r2SCAN meta-GGA gives a neutral Cu-on-Ru antisite in RuCuAl4 [P4/mmm] (24-atom cell) an average nearest-neighbor outward relaxation at the defect site of 0.003 angstrom and a largest host-atom relaxation distance of 0.013 angstrom. r2SCAN meta-GGA gives a neutral O vacancy (3-fold site) in Sc3AlO6 [C2/m] (40-atom cell) an average nearest-neighbor outward relaxation at the defect site of 0.103 angstrom and a largest host-atom relaxation distance of 0.230 angstrom. HSE06 hybrid DFT gives a neutral Pt vacancy in Tl2PtCl5Br [I4mm] (36-atom cell) an average nearest-neighbor outward relaxation at the defect site of -0.227 angstrom and a largest host-atom relaxation distance of 2.007 angstrom. r2SCAN meta-GGA gives a neutral Mo-on-Nb antisite in ZrNbMoN3 [P-3m1] (48-atom cell) an average nearest-neighbor outward relaxation at the defect site of -0.018 angstrom and a largest host-atom relaxation distance of 0.025 angstrom.